compound; symmetry; theory; remark; result
trigonal Tl3V5O14; P31m; HSE06 hybrid DFT; -; "ε_inf 4.52; index of refraction (n) 2.13; birefringence 0.268; optical reflectivity at photon energies below Eg 0.130; electronic polarizability 43.6 Å³ per formula unit"
monoclinic CaGaNbO5; C2/c; r2SCAN meta-GGA; "has imaginary modes; without LO-TO splitting"; top zone-centre optical mode 884 cm-1